First-principles data

(0001)-oriented wurtzite ZnO between short-circuited carbon-terminated TaC(111) electrodes, 8 cation planes thick, rock-salt TaC strained to fit the film, abrupt single-domain model
functional: r2SCAN+rVV10
remark: not checked against measurements
mid-film ε⊥ (vs. bulk clamped to the film's in-plane lattice): 0.6 %
mean bulk cation–anion polar displacement along the out-of-plane direction: 0.63 Å

a shorted capacitor of tetragonal (P4mm) PbZr0.5Ti0.5O3 (001) between Rh-ended RhAl(001) electrodes, 17 cation planes thick, ending in (Zr,Ti)O2, ordered alloy, CsCl-type RhAl strained to fit the film, abrupt single-domain model
functional: r2SCAN+rVV10
remark: not checked against measurements; the electrode is strained by up to 5.2%
mid-film ε⊥ (vs. bulk clamped to the film's in-plane lattice): -0.8 %